{"compound": "VW(111) surface", "space_group": "#227", "system": "d_slab = 14.1 Å", "method": "HSE", "electronic DOS in a window of about ±0.2 eV centered on the Fermi energy [states/eV per atom]": 0.656}
{"compound": "InSnI₃(0001) surface", "space_group": "#148", "system": "d_slab = 7.8 Å", "method": "EV93", "valence band maximum below the vacuum level [eV]": 4.6}
{"compound": "W₃S₅Te", "space_group": "#8", "method": "r²SCAN+D3(BJ)", "mean nearest-neighbour (NN) distance of sulfur for a coordination number of 3 [Å]": 2.409}
{"compound": "CdTiTeO₆(11-20) surface", "space_group": "#149", "system": "d_slab = 10.3 Å", "method": "r²SCAN+D3(BJ)-ATM", "electron affinity (EA) [eV]": 5.3}